We ran r2SCAN on Ti3Ta2Al3 in Immm and found that its N(EF) is 0.70 per eV per atom.
When FeRh3Zn2 in P4/mmm is calculated with r2SCAN, the ΔHf is -0.4 eV atom⁻¹.
When CsCaInBr6 in P312 is calculated with r2SCAN+rVV10, the volume per atom is 40 Å3/atom.
We ran r2SCAN on KAsClF3 in P-1 and found that its As quadrupolar coupling constant CQ (absolute value) is 177 MHz, its highest nuclear quadrupole resonance frequency of arsenic is 88.9 MHz, its Vzz(Cl) is -3.99 ×10²¹ V/m², its electric field gradient asymmetry η at the chlorine nucleus is 0.22, its Cl quadrupolar coupling constant CQ (absolute value) is 7.88 MHz and its highest nuclear quadrupole resonance frequency of chlorine is 3.97 MHz.
We ran r2SCAN on Ta2GaC in R-3m and found that its volume per atom is 14 Å3/atom.
We ran r2SCAN on Ta7Mo in Pmmm and found that its L* value is 73, its CIE 1976 a* coordinate is 3, its colour coordinate b* is -2 and its colour coordinate C* (CIELAB) is 4.
We ran r2SCAN+rVV10 on KNpSnBr6 in P-31c and found that its ΔHf is -1.5 eV atom⁻¹.
When Co2VTe6 in C2/m is calculated with r2SCAN+rVV10, the intraband plasma frequency is 1.60 eV, the √⟨v_F²⟩ is 2.50 ×10⁵ m/s, the ρ·λ is 55.3 ×10⁻¹⁶ Ω m², the ωp,min is 1.46 eV, the max. plasma freq. is 1.79 eV and the electrical resistivity times electron mean free path (ρ·λ) for transport along the best axis is 47.9 ×10⁻¹⁶ Ω m².